Computed values

[r2SCAN+rVV10] FePd2O6, substitutional cobalt on the palladium site in a sheet, site fraction 1/8 (remark: doubtful: the cells may be in different spin or electronic states, so their differences needn't come from the stated change): substitution energy = -3.20 eV